{"formula": "monoclinic bismuth arsenate", "sg": "No. 11", "xc": "DD-RSH-CAM with spin-orbit coupling", "calculated E_g [eV]": 5.5}
{"formula": "rhombohedral CaPb2Y7Bi6Te24", "sg": "No. 160", "case": "(0001) facet", "xc": "r2SCAN+rVV10", "specific surface energy [J m⁻²]": 0.1}
{"formula": "Sr5Pt9P7", "sg": "P-6", "case": "(12-31) surface", "xc": "r2SCAN+rVV10", "specific surface energy [J m⁻²]": 1.0}
{"formula": "monoclinic RuTa4Te4", "sg": "No. 15", "xc": "r2SCAN meta-GGA", "formation energy from the elements [eV per atom]": -0.4}
{"formula": "Sc2Ge2S5", "sg": "P-3m1", "xc": "r2SCAN+rVV10", "exfoliation energy per unit area [meV Å⁻²]": 17.4}
{"formula": "tetragonal palladium silicide", "sg": "No. 139", "xc": "r2SCAN meta-GGA", "ρ_calc [g/cm3]": 8.71, "atomisation energy per atom [eV per atom]": 4.91, "density of states at the Fermi level [per eV per atom]": 0.357, "lab value": "Pd2Si (hexagonal, large cell, P-62m): density = 9.46 g/cm³"}
{"formula": "orthorhombic BaLuAuSe3", "sg": "No. 63", "xc": "r2SCAN meta-GGA", "calculated E_g [eV]": 1.6}
{"formula": "orthorhombic In6Al6SbAs11", "sg": "No. 17", "case": "interstitial H atom", "xc": "the study of a defect (r2SCAN+rVV10, against HSE06's band edges)", "defect formation energy (DFE) with E_F at the center of the band gap, under defect-favoring growth conditions [eV]": 1.84}
{"formula": "tetragonal CsNi25Sn5Te10", "sg": "No. 83", "xc": "r2SCAN+rVV10", "total magnetic moment per atom [μB/atom]": 0.0}
{"formula": "orthorhombic LaPa3N4", "sg": "No. 65", "xc": "r2SCAN meta-GGA", "bulk modulus K [GPa]": 200}
{"formula": "Sr6Te2O13", "sg": "P1", "xc": "r2SCAN meta-GGA", "shear modulus G [GPa]": 36, "Young's modulus [GPa]": 94}
{"formula": "hexagonal Zr4PbB2N2", "sg": "No. 187", "xc": "DFT (PBEsol)", "total magnetic moment per atom [μB/atom]": 0.0}